Relaxed structures from a DFT study of an extra C atom in amorphous W4N

They can include metastable forms, forms that only their symmetry keeps from distorting, and reference structures, such as a clean host or a free molecule. Many lattices were held, and may come from another functional. Learned potentials proposed many of the starting structures, and made any amorphous part.

A cell of the glass after its guest was taken out (20 N and 80 W atoms), relaxed in r2SCAN:
100
Lattice="11.2217 -0.2864 0.2374 -0.2879 11.0609 -0.0119 0.238 -0.0116 11.4407" pbc="T T T"
W 9.357 8.039 0.349
W 7.325 10.547 0.402
W 2.931 8.7 0.487
W 6.405 2.234 0.558
N 10.619 2.99 0.564
W 4.82 -0.112 0.821
W 6.177 8.261 0.838
W 4.742 4.538 1.04
W 9.98 10.517 1.039
W 8.654 3.665 1.245
W 1.878 0.31 1.285
W 0.065 5.014 1.276
N 6.763 4.422 1.379
N 10.61 6.705 1.405
W 2.436 6.143 1.6
N 7.909 7.172 1.567
W 2.272 3.208 1.893
W 0.547 8.61 1.89
N 4.584 9.149 1.861
W 10.77 1.974 2.365
W 8.198 1.063 2.631
W 4.376 1.659 2.639
W 8.106 9.061 2.781
W 6.799 6.049 2.931
W 4.554 7.357 2.865
W 2.993 9.875 3.02
W 9.479 6.717 3.127
N 0.99 10.309 3.093
W 6.484 3.409 3.215
W 5.8 10.261 3.333
W 3.918 4.771 3.575
W 10.233 10.632 3.603
W 9.433 4.2 3.652
W 0.981 4.333 3.729
N 0.117 7.814 3.875
W 1.44 1.236 3.989
W 2.197 7.006 4.084
W 6.12 1.378 4.907
W 3.295 2.679 4.895
W 1.242 9.405 5.01
W 8.333 -0.139 5.145
W 6.967 8.32 5.141
W 9.719 8.494 5.12
W 3.837 0.203 5.233
W 10.035 2.006 5.165
N 6.76 3.265 5.23
W 4.152 8.788 5.244
W 7.555 5.146 5.449
W 4.933 6.344 5.506
W 0.067 6.47 5.512
N 9.056 3.702 5.677
W 2.397 4.902 6.054
W 5.114 3.861 6.218
W 0.865 2.601 6.364
W 10.587 10.749 6.476
N 6.797 6.75 6.569
N 0.437 4.73 6.667
W 5.804 10.457 6.655
W 2.542 7.43 6.777
W 7.697 2.532 6.968
N 1.09 10.013 6.964
W 8.809 7.039 7.096
N 9.869 8.835 7.204
W 9.723 4.461 7.455
W 8.094 9.797 7.542
W 3.105 9.958 7.589
W 5.359 7.914 7.731
W 4.981 1.412 7.888
N 4.393 3.501 8.06
N 3.063 0.958 8.206
W 9.901 1.577 8.238
W 3.934 5.58 8.215
W 0.187 8.606 8.252
W 1.094 0.472 8.394
W 6.905 5.674 8.43
W 1.057 5.898 8.368
N 0.606 2.536 8.57
N 6.623 2.349 8.742
W 2.513 3.253 8.809
W 7.521 0.571 9.218
W 2.931 7.958 9.43
W 9.535 6.266 9.589
W 8.169 3.405 9.664
W 7.5 8.241 9.677
N 9.618 8.294 9.737
W 5.269 9.766 9.733
W 5.39 3.772 9.83
W 9.69 10.321 9.881
W 3.319 0.093 10.094
W 10.979 3.873 10.082
W 4.979 6.707 10.47
W 0.947 9.793 10.602
W 2.613 4.926 10.724
N 6.361 0.488 10.862
N 9.198 4.744 10.931
W 0.778 7.066 10.884
W 1.07 1.947 10.954
W 9.459 1.56 11.228
W 7.328 5.772 11.158
W 3.832 2.338 11.35

A cell of the glass with one added C atom (1 C, 20 N and 80 W atoms), relaxed in r2SCAN:
101
Lattice="11.3668 0.1282 0.0085 0.1255 11.105 -0.0033 0.0066 -0.0016 11.4419" pbc="T T T"
W 3.66 7.555 0.1
W 6.072 9.061 0.079
W 0.977 0.448 0.211
N 10.83 2.003 0.161
W 9.407 6.865 0.176
W 5.871 5.957 0.381
W 6.408 0.731 0.497
W 9.244 0.727 0.476
N 4.34 1.368 0.639
W 11.093 9.249 0.976
W 7.904 4.476 1.07
W 4.847 3.194 1.404
W 1.735 3.578 1.613
W 8.043 9.439 1.745
N 11.137 11.105 1.775
N 7.84 0.362 1.932
N 1.294 5.691 1.886
W 2.745 1.232 2.044
W 3.458 5.591 1.977
N 9.646 8.146 1.975
W 10.61 5.198 2.096
W 1.768 7.843 2.094
W 3.727 9.6 2.231
W 11.004 1.979 2.279
N 9.488 3.588 2.273
W 5.631 7.734 2.433
W 7.865 2.309 2.616
W 8.323 6.748 2.773
W 5.947 4.951 3.127
W 1.133 10.664 3.327
W 6.459 10.965 3.361
N 9.53 1.536 3.64
C 7.179 8.724 3.607
W 10.966 8.047 3.686
W 3.54 3.525 3.864
W 1.095 5.108 3.989
N 1.578 7.159 4.157
W 3.788 0.357 4.357
W 10.127 3.405 4.391
W 3.77 6.483 4.36
W 5.792 2.336 4.462
W 1.365 2.299 4.661
W 5.2 8.994 4.708
W 2.479 8.925 4.854
W 7.601 4.21 4.96
W 9.683 6.035 5.012
W 6.789 6.909 5.021
W 8.264 1.398 5.163
W 8.193 9.573 5.223
W 11.043 9.613 5.711
N 9.621 11.013 5.849
W 5.134 4.68 5.958
W 1.043 6.846 6.121
W 1.703 0.1 6.215
W 6.148 0.234 6.201
W 2.494 4.574 6.327
W 10.797 1.41 6.407
W 3.872 2.022 6.47
W 11.351 4.274 6.633
N 10.626 6.145 6.84
W 4.056 7.23 6.79
W 4.212 10.013 6.859
W 8.902 3.368 7.085
W 9.221 7.742 7.059
W 6.697 8.681 7.213
W 7.479 5.726 7.29
N 11.298 8.411 7.298
W 6.384 3.052 7.543
W 1.813 9.002 7.714
W 8.558 0.272 7.816
N 4.794 0.696 7.799
W 1.605 2.313 7.86
W 3.836 3.909 8.481
W 0.282 11.03 8.735
W 9.992 5.666 8.787
N 9.971 10.051 8.78
W 3.033 0.136 8.867
W 10.381 2.622 8.899
W 5.473 5.95 8.896
W 2.508 6.708 8.978
W 4.323 8.653 9.215
W 6.144 10.822 9.152
N 0.482 6.379 9.283
W 1.08 4.426 9.37
W 10.935 8.347 9.424
W 7.716 7.487 9.523
N 1.419 1.227 9.688
W 8.035 1.84 9.82
W 7.949 4.631 9.825
N 6.046 1.501 10.04
W 5.712 3.411 10.35
N 5.674 7.409 10.347
W 8.73 10.047 10.308
W 1.745 9.148 10.649
W 2.988 2.256 10.666
W 3.407 4.886 10.904
N 1.565 3.66 11.114
W 10.45 3.922 11.192
N 8.067 8.444 11.332
W 3.939 10.682 11.315
W 0.728 6.501 11.364

A cell of the glass after its guest was taken out (20 N and 80 W atoms), relaxed in r2SCAN:
100
Lattice="11.3668 0.1282 0.0085 0.1255 11.105 -0.0033 0.0066 -0.0016 11.4419" pbc="T T T"
W 9.36 6.804 0.08
W 1.01 0.47 0.198
N 10.881 2.026 0.2
W 3.743 7.619 0.177
W 6.092 9.101 0.183
W 5.963 5.97 0.419
W 6.421 0.809 0.484
W 9.273 0.773 0.467
N 4.341 1.407 0.646
W 7.912 4.348 0.974
W 11.112 9.248 1.006
W 4.863 3.248 1.373
W 1.734 3.625 1.615
W 8.233 9.448 1.773
N 11.182 11.106 1.781
N 7.861 0.397 1.908
N 1.269 5.739 1.898
N 9.671 7.993 1.871
W 10.584 5.2 2.045
W 3.456 5.644 1.979
W 2.792 1.308 2.093
W 1.747 7.871 2.187
W 11.03 1.983 2.306
N 9.51 3.584 2.32
W 3.8 9.535 2.284
W 7.899 2.299 2.643
W 5.937 7.837 2.551
W 8.292 6.654 2.699
W 5.935 4.96 3.145
W 6.473 10.866 3.233
W 1.169 10.701 3.33
N 9.56 1.507 3.656
W 10.752 8.092 3.702
W 3.549 3.552 3.869
W 1.064 5.125 3.968
N 1.452 7.2 4.169
W 3.764 0.315 4.348
W 5.744 2.25 4.408
W 10.084 3.41 4.403
W 3.782 6.503 4.39
W 1.363 2.327 4.682
W 8.091 9.18 4.729
W 5.16 8.971 4.751
W 2.428 8.92 4.856
W 7.54 4.113 4.976
W 9.607 6.069 4.997
W 6.711 6.852 5.085
W 8.26 1.292 5.155
W 10.978 9.683 5.788
N 9.629 11.053 5.904
W 5.134 4.632 5.974
W 6.162 0.109 6.136
W 0.981 6.863 6.111
W 1.671 0.109 6.213
W 2.469 4.596 6.308
W 10.798 1.48 6.447
W 3.851 2.015 6.452
W 11.324 4.311 6.634
N 10.569 6.163 6.834
W 3.995 7.22 6.829
W 4.191 10.001 6.872
W 9.17 7.769 7.016
W 8.865 3.354 7.078
W 6.673 8.609 7.231
W 7.442 5.677 7.305
N 11.271 8.426 7.316
W 6.365 2.741 7.392
W 1.796 9.018 7.726
W 8.553 0.249 7.804
N 4.845 0.704 7.761
W 1.627 2.341 7.859
W 3.851 3.976 8.46
W 9.958 5.68 8.78
N 9.981 10.065 8.807
W 0.297 11.045 8.78
W 3.046 0.159 8.872
W 10.375 2.655 8.885
W 5.465 6.006 8.93
W 2.505 6.751 9.049
W 6.18 10.812 9.138
N 0.464 6.388 9.313
W 4.329 8.69 9.265
W 1.078 4.45 9.365
W 7.683 7.531 9.531
W 10.94 8.345 9.45
N 1.445 1.258 9.692
W 8.055 1.839 9.813
W 7.916 4.63 9.775
N 6.064 1.51 10.013
W 5.698 3.424 10.281
W 8.733 10.056 10.326
N 5.679 7.468 10.414
W 3.007 2.288 10.671
W 1.748 9.149 10.665
W 3.438 4.935 10.913
N 1.591 3.698 11.105
W 10.476 3.92 11.174
W 0.899 6.549 11.376
N 8.068 8.459 11.364
W 3.942 10.708 11.387

A cell of the glass after its guest was taken out (20 N and 80 W atoms), relaxed in r2SCAN:
100
Lattice="11.3668 0.1282 0.0085 0.1255 11.105 -0.0033 0.0066 -0.0016 11.4419" pbc="T T T"
N 10.877 2.008 0.149
W 9.226 6.83 0.105
W 5.973 9.021 0.076
W 0.981 0.456 0.27
W 5.886 5.988 0.338
W 3.516 7.63 0.283
W 6.406 0.674 0.424
W 9.262 0.757 0.412
N 4.349 1.366 0.626
W 11.072 9.3 0.935
W 7.876 4.447 0.974
W 4.869 3.204 1.362
W 1.73 3.626 1.622
W 8.191 9.397 1.6
N 11.123 11.108 1.827
N 7.858 0.372 1.856
N 1.216 5.735 1.899
W 2.77 1.257 2.047
W 3.484 5.586 1.998
W 1.628 7.811 2.125
N 9.515 3.621 2.239
W 10.469 5.367 2.161
W 10.996 1.992 2.265
W 3.759 9.538 2.261
W 5.822 7.797 2.442
W 7.876 2.315 2.558
W 8.443 6.899 2.851
W 5.953 4.991 3.107
N 9.315 8.835 3.11
W 6.451 10.944 3.228
W 1.167 10.627 3.309
N 9.517 1.549 3.583
W 3.543 3.535 3.854
W 1.076 5.108 3.987
W 10.933 8.136 3.951
N 1.655 7.114 4.23
W 3.789 0.303 4.32
W 5.781 2.283 4.368
W 10.113 3.39 4.383
W 3.76 6.479 4.387
W 1.357 2.284 4.636
W 5.235 8.957 4.678
W 2.474 8.908 4.873
W 8.258 9.438 4.872
W 7.574 4.146 4.964
W 6.723 6.816 5.012
W 8.279 1.362 5.119
W 9.672 5.946 5.086
N 9.617 11.004 5.76
W 5.143 4.617 5.944
W 11.085 9.718 5.906
W 6.175 0.175 6.093
W 1.715 0.104 6.191
W 1.06 6.819 6.189
W 2.518 4.555 6.332
W 10.791 1.471 6.448
W 3.868 1.994 6.437
W 11.368 4.252 6.656
W 4.048 7.187 6.808
W 4.255 9.982 6.839
N 10.651 6.123 6.901
W 9.278 7.748 6.959
W 8.908 3.367 7.091
W 6.768 8.667 7.107
W 7.474 5.716 7.283
W 6.403 2.794 7.4
N 11.366 8.374 7.374
W 8.562 0.251 7.718
N 4.858 0.701 7.736
W 1.882 9.011 7.751
W 1.62 2.307 7.87
W 3.851 3.879 8.489
N 9.981 10.061 8.725
W 0.292 11.025 8.742
W 3.055 0.133 8.846
W 10.01 5.679 8.832
W 5.441 5.937 8.872
W 10.388 2.625 8.966
W 2.519 6.716 9.074
W 6.161 10.78 9.077
W 4.374 8.641 9.233
N 0.487 6.379 9.315
W 1.097 4.421 9.386
W 7.681 7.573 9.4
W 10.923 8.35 9.422
N 1.441 1.202 9.706
W 8.04 1.811 9.768
W 7.926 4.6 9.757
N 6.056 1.467 10.008
W 8.739 10.038 10.249
W 5.725 3.382 10.291
N 5.795 7.389 10.259
W 2.987 2.272 10.664
W 1.718 9.138 10.664
W 3.454 4.927 10.907
N 1.573 3.689 11.132
W 10.405 3.927 11.255
N 8 8.461 11.285
W 3.925 10.68 11.323
W 0.474 6.452 11.393

A cell of the glass with one added C atom (1 C, 20 N and 80 W atoms), relaxed in r2SCAN:
101
Lattice="11.3668 0.1282 0.0085 0.1255 11.105 -0.0033 0.0066 -0.0016 11.4419" pbc="T T T"
W 9.468 7.091 0.016
N 10.826 2.034 0.084
W 3.617 7.61 0.099
W 5.967 9.05 0.069
W 0.939 0.451 0.211
W 5.727 5.924 0.223
W 9.238 0.767 0.317
W 6.382 0.673 0.41
N 4.307 1.358 0.599
W 7.982 4.51 0.948
W 11.102 9.26 0.958
W 4.818 3.186 1.354
W 8.247 9.455 1.541
W 1.714 3.635 1.601
N 7.874 0.397 1.804
N 7.029 6.119 1.791
N 11.138 11.118 1.785
W 3.441 5.605 1.946
N 1.277 5.776 1.924
W 2.756 1.274 2.032
N 9.589 3.676 2.149
W 10.566 5.455 2.121
W 10.991 2.017 2.202
W 1.736 7.894 2.198
W 3.77 9.543 2.242
W 7.909 2.348 2.448
W 5.94 7.856 2.466
W 8.547 6.962 2.836
W 5.918 5.009 3.111
N 9.391 8.913 3.059
W 6.444 10.914 3.144
W 1.141 10.631 3.277
N 9.503 1.588 3.525
W 3.539 3.56 3.856
W 1.114 5.09 3.98
W 10.98 8.205 3.959
N 1.637 7.14 4.225
W 3.757 0.346 4.283
W 5.787 2.277 4.299
W 10.079 3.435 4.325
W 3.768 6.527 4.327
W 1.338 2.335 4.634
W 5.209 8.995 4.676
W 8.14 9.294 4.703
W 2.453 8.95 4.868
W 7.542 4.13 4.988
W 8.28 1.383 5.062
W 9.651 5.983 5.066
W 6.747 6.879 5.062
N 9.62 11.079 5.742
W 5.111 4.641 5.909
W 11.025 9.762 5.909
W 6.185 0.159 6.043
W 1.667 0.134 6.166
W 1.032 6.844 6.178
W 3.842 2.019 6.378
W 2.508 4.612 6.351
W 10.752 1.535 6.456
W 11.343 4.272 6.637
W 4.049 7.3 6.721
W 4.207 10.055 6.778
N 10.622 6.148 6.891
W 9.243 7.78 6.958
W 8.897 3.352 7.106
W 6.712 8.642 7.196
W 6.367 2.75 7.316
W 7.467 5.688 7.289
N 11.337 8.381 7.354
W 8.535 0.202 7.67
N 4.867 0.74 7.684
W 1.838 9.033 7.712
W 1.559 2.322 7.824
W 3.789 3.79 8.466
N 9.952 10.007 8.723
W 0.253 10.99 8.732
W 3.038 0.212 8.795
W 9.937 5.66 8.797
W 5.346 5.907 8.767
W 10.362 2.601 9.046
W 2.483 6.684 8.977
W 6.104 10.744 9.045
W 4.3 8.671 9.143
N 0.479 6.373 9.297
W 1.037 4.426 9.359
W 10.91 8.299 9.434
W 7.479 7.478 9.468
N 1.37 1.228 9.649
W 7.972 1.771 9.672
W 7.863 4.569 9.784
N 6.028 1.438 10.001
W 8.644 9.964 10.195
W 5.662 3.352 10.255
C 5.475 7.388 10.293
W 1.721 9.16 10.594
W 2.934 2.237 10.665
W 3.362 4.873 10.839
N 1.534 3.659 11.099
W 10.405 4.012 11.313
N 7.937 8.393 11.293
W 3.868 10.68 11.286
W 0.852 6.566 11.391

A cell of the glass after its guest was taken out (20 N and 80 W atoms), relaxed in r2SCAN:
100
Lattice="11.3668 0.1282 0.0085 0.1255 11.105 -0.0033 0.0066 -0.0016 11.4419" pbc="T T T"
W 5.709 6.144 0.05
W 5.949 9.088 0.083
W 0.884 0.469 0.181
W 3.576 7.673 0.166
W 9.192 0.752 0.263
W 6.351 0.661 0.398
N 4.286 1.367 0.608
W 7.855 4.532 0.936
W 11.064 9.257 0.971
W 4.823 3.179 1.37
W 8.211 9.432 1.534
W 1.668 3.681 1.601
N 6.973 6.164 1.728
N 7.85 0.395 1.778
N 11.096 11.14 1.764
W 2.676 1.291 2.023
N 9.536 3.744 1.979
W 3.456 5.63 1.956
N 1.284 5.813 1.968
W 10.927 2.062 2.113
W 10.541 5.521 2.12
W 1.706 7.919 2.204
W 3.779 9.61 2.312
W 7.83 2.369 2.422
W 5.83 7.792 2.437
W 8.498 7.001 2.87
W 5.916 5.008 3.099
N 9.373 8.916 3.078
W 1.139 10.643 3.2
W 6.515 10.936 3.24
N 9.473 1.656 3.474
W 3.532 3.551 3.852
W 1.122 5.109 3.996
W 10.97 8.157 3.959
N 1.665 7.159 4.237
W 3.783 0.381 4.305
W 5.829 2.318 4.327
W 10.122 3.435 4.319
W 3.763 6.524 4.345
W 1.329 2.324 4.608
W 5.277 9.017 4.674
W 8.235 9.432 4.748
W 2.489 8.961 4.863
W 7.596 4.167 4.98
W 6.775 6.873 5.043
W 8.311 1.423 5.054
W 9.671 5.989 5.091
N 9.623 11.013 5.63
W 5.14 4.663 5.917
W 11.091 9.747 5.907
W 6.166 0.232 6.121
W 1.702 0.118 6.165
W 1.078 6.836 6.188
W 3.865 1.993 6.39
W 2.547 4.606 6.388
W 10.74 1.52 6.474
W 11.368 4.263 6.646
W 4.088 7.3 6.707
W 4.23 9.999 6.83
N 10.664 6.155 6.887
W 9.301 7.812 7.005
W 8.94 3.344 7.145
W 6.774 8.673 7.175
W 7.517 5.757 7.299
W 6.41 2.942 7.392
N 11.404 8.371 7.37
W 8.672 11.127 7.572
N 4.824 0.673 7.744
W 1.902 9.001 7.743
W 1.54 2.272 7.804
W 3.793 3.691 8.482
W 5.34 5.743 8.742
N 9.953 9.913 8.73
W 0.245 10.93 8.71
W 3.031 0.173 8.834
W 9.979 5.637 8.795
W 2.566 6.645 9.005
W 6.081 10.665 9.085
W 10.405 2.565 9.167
W 4.414 8.548 9.232
N 0.55 6.357 9.291
W 1.071 4.408 9.355
W 7.183 7.494 9.487
W 10.955 8.249 9.471
N 1.335 1.222 9.629
W 7.951 1.673 9.551
W 7.901 4.534 9.748
N 6.045 1.409 9.995
W 8.617 9.892 10.176
W 5.728 3.335 10.293
W 1.714 9.18 10.611
W 2.909 2.235 10.673
W 3.426 4.861 10.878
N 1.518 3.645 11.106
W 10.392 4.137 11.346
N 7.876 8.333 11.283
W 3.82 10.692 11.308
N 10.737 2.066 11.419
W 0.871 6.529 11.408
W 9.435 7.08 11.404

A cell of the glass with one added C atom (1 C, 20 N and 80 W atoms), relaxed in r2SCAN:
101
Lattice="11.3668 0.1282 0.0085 0.1255 11.105 -0.0033 0.0066 -0.0016 11.4419" pbc="T T T"
W 9.487 7.027 0.014
N 10.862 1.973 0.068
W 3.664 7.599 0.135
W 5.994 9.027 0.112
W 0.979 0.396 0.227
W 9.277 0.708 0.333
W 5.75 5.943 0.253
W 6.428 0.636 0.432
N 4.345 1.333 0.623
W 7.993 4.527 1.009
W 11.133 9.189 1.018
W 4.865 3.155 1.389
W 1.755 3.601 1.634
W 8.277 9.412 1.58
N 7.92 0.353 1.829
N 7.035 6.111 1.846
N 11.188 11.062 1.801
W 3.488 5.578 1.98
N 1.339 5.741 1.96
W 2.787 1.251 2.056
C 9.608 3.659 2.104
W 11.021 1.994 2.193
W 10.609 5.461 2.168
W 1.777 7.858 2.243
W 3.81 9.531 2.29
W 7.951 2.315 2.458
W 5.964 7.848 2.507
W 8.569 6.948 2.9
N 9.435 8.888 3.099
W 5.939 4.985 3.158
W 6.483 10.876 3.163
W 1.173 10.62 3.318
N 9.553 1.541 3.542
W 3.572 3.516 3.891
W 1.155 5.056 4.018
W 11.014 8.137 3.99
W 3.796 0.329 4.322
W 5.827 2.244 4.341
W 10.099 3.414 4.301
N 1.685 7.105 4.267
W 3.81 6.485 4.375
W 1.368 2.293 4.667
W 5.247 8.969 4.713
W 8.213 9.317 4.771
W 2.489 8.921 4.895
W 7.589 4.091 5.002
W 8.324 1.348 5.066
W 9.696 5.936 5.11
W 6.795 6.851 5.115
N 9.636 11.006 5.744
W 5.152 4.603 5.948
W 11.063 9.709 5.941
W 6.212 0.135 6.081
W 1.707 0.089 6.205
W 1.076 6.797 6.216
W 3.873 1.984 6.422
W 2.544 4.565 6.382
W 10.781 1.486 6.47
W 11.386 4.21 6.664
W 4.115 7.253 6.769
W 4.24 10.01 6.818
N 10.674 6.096 6.928
W 9.294 7.719 7.024
W 8.946 3.293 7.138
W 6.733 8.608 7.223
W 7.517 5.626 7.307
W 6.418 2.721 7.353
N 11.373 8.333 7.393
W 8.568 0.145 7.685
N 4.889 0.698 7.722
W 1.875 8.983 7.745
W 1.599 2.275 7.861
W 3.855 3.784 8.495
W 3.069 0.163 8.834
W 10.011 5.591 8.832
W 5.436 5.884 8.829
N 9.982 9.962 8.754
W 0.281 10.942 8.757
W 2.546 6.634 9.007
W 10.409 2.546 9.1
W 6.139 10.711 9.078
W 4.32 8.63 9.188
N 0.535 6.335 9.34
W 1.104 4.384 9.379
W 7.616 7.422 9.457
W 10.916 8.24 9.475
N 1.408 1.187 9.675
W 8.009 1.727 9.688
W 7.932 4.525 9.83
N 6.062 1.408 10.023
W 8.668 9.905 10.226
W 5.717 3.319 10.299
N 5.568 7.388 10.312
W 1.746 9.117 10.627
W 2.966 2.21 10.688
W 3.432 4.84 10.886
N 1.547 3.633 11.136
N 7.947 8.324 11.338
W 3.9 10.653 11.325
W 10.461 3.975 11.378
W 0.945 6.534 11.417

A cell of the glass after its guest was taken out (20 N and 80 W atoms), relaxed in r2SCAN:
100
Lattice="11.3668 0.1282 0.0085 0.1255 11.105 -0.0033 0.0066 -0.0016 11.4419" pbc="T T T"
N 10.854 2.001 0.073
W 9.51 7.044 0.068
W 0.958 0.43 0.245
W 5.844 5.823 0.238
W 3.674 7.574 0.161
W 5.992 9.004 0.159
W 6.418 0.623 0.429
W 9.259 0.75 0.354
N 4.34 1.314 0.643
W 11.124 9.268 0.972
W 8.259 4.492 1.233
W 4.842 3.123 1.374
W 1.726 3.621 1.644
W 8.276 9.381 1.57
N 7.92 0.299 1.836
N 11.097 11.11 1.822
N 7.069 6.01 1.853
W 2.724 1.2 2.032
W 3.483 5.595 1.969
N 1.332 5.743 1.966
W 10.993 2.044 2.213
W 10.617 5.341 2.187
W 1.766 7.861 2.214
W 3.807 9.529 2.296
W 7.612 2.252 2.451
W 5.984 7.761 2.508
W 8.598 6.878 2.889
N 9.448 8.844 3.075
W 5.905 4.952 3.152
W 1.16 10.635 3.23
W 6.542 10.805 3.253
N 9.414 1.791 3.43
W 3.553 3.515 3.866
W 11.039 8.146 3.969
W 1.162 5.095 4.051
W 3.811 0.321 4.321
N 1.702 7.122 4.267
W 5.794 2.253 4.358
W 10.187 3.426 4.385
W 3.81 6.501 4.37
W 1.363 2.269 4.613
W 5.258 8.955 4.699
W 8.203 9.234 4.744
W 7.617 4.131 4.941
W 2.5 8.928 4.901
W 8.319 1.4 5.067
W 9.688 5.965 5.138
W 6.778 6.832 5.113
N 9.669 11.046 5.646
W 11.075 9.724 5.914
W 5.163 4.614 5.953
W 6.227 0.124 6.091
W 1.719 0.094 6.201
W 1.091 6.829 6.224
W 10.785 1.498 6.432
W 3.889 1.979 6.421
W 2.552 4.563 6.372
W 11.408 4.257 6.69
W 4.122 7.246 6.772
W 4.251 9.996 6.824
N 10.681 6.122 6.948
W 9.278 7.747 7.042
W 8.94 3.335 7.123
W 6.756 8.616 7.245
W 6.449 2.727 7.325
W 7.507 5.617 7.318
N 11.374 8.368 7.383
W 8.609 0.139 7.652
N 4.887 0.683 7.739
W 1.597 2.269 7.841
W 1.891 9.001 7.756
W 3.858 3.773 8.489
N 9.982 9.961 8.748
W 0.286 10.966 8.723
W 3.072 0.156 8.838
W 9.963 5.656 8.846
W 5.415 5.859 8.837
W 2.536 6.662 9.011
W 10.408 2.543 9.052
W 6.143 10.682 9.064
W 4.373 8.621 9.207
N 0.519 6.353 9.329
W 1.094 4.412 9.362
W 7.56 7.365 9.528
W 10.973 8.29 9.463
N 1.412 1.171 9.678
W 8.008 1.732 9.651
W 7.962 4.517 9.917
N 6.084 1.393 10.042
W 8.693 9.958 10.234
W 5.697 3.316 10.262
N 5.557 7.324 10.37
W 1.766 9.111 10.649
W 2.968 2.222 10.682
W 3.387 4.855 10.886
N 1.539 3.621 11.129
W 10.534 3.983 11.295
N 7.97 8.367 11.286
W 3.911 10.647 11.33
W 0.807 6.513 11.438
